Computed values

half-Heusler ZrCoSb (F-43m) was studied in r2SCAN, at 300 K with vibrations, where its equilibrium volume at 300 K (r2SCAN + phonons) equals 18.75 Å^3/atom.